Computed values

compound	symmetry	case	theory	remark	result
ordered CuIn$_{0.5}$Al$_{0.5}$O$_{2}$	P$\bar{3}$m1	-	PBE+U+D3(BJ)	doubtful	hole eff. mass (directional harmonic avg.) 2.110 mₑ
Al3B5N8	Amm2	at 2 GPa	rev-vdW-DF2	doubtful	hole eff. mass (directional harmonic avg.) 1.109 mₑ
Ba3ZrTi2O9	P-3m1	+4.5% shear strain between [0001] and [1-100]	GGA-PBE	-	hole eff. mass (directional harmonic avg.) 1.183 mₑ; E$_{strain}$ 8.746 meV per atom; σ$_{shear}$ 4.541 GPa
Hf$_{2}$SiN$_{4}$	I$\bar{4}$2d	at the lattice parameters of Ge$_{2}$SiN$_{4}$	GGA-PBEsol	-	hole eff. mass (directional harmonic avg.) 1.333 mₑ
SnGe$_{4}$Si$_{7}$	Cm	+0.75% uniaxial strain parallel to [010]	GGA-PBE	-	hole eff. mass (directional harmonic avg.) 0.142 mₑ; E$_{strain}$ 0.508 meV per atom; longitudinal stress in uniaxial tension (+) or compression (−) 0.965 GPa
SrAl$_{6}$HfO$_{12}$	C2	-1.5% equibiaxial strain in (001)	GGA-PBE	-	hole eff. mass (directional harmonic avg.) 3.040 mₑ; E$_{strain}$ 2.257 meV per atom; mean biaxial stress (tension positive) -1.587 GPa
In$_{2}$GaAl$_{3}$P$_{6}$	P$\bar{4}$m2	-2% equibiaxial strain in (110)	GGA-PBE	-	hole eff. mass (directional harmonic avg.) 0.270 mₑ
CaSn$_{2}$ZnO$_{4}$	P4mm	-	LDA	doubtful	hole eff. mass (directional harmonic avg.) 1.055 mₑ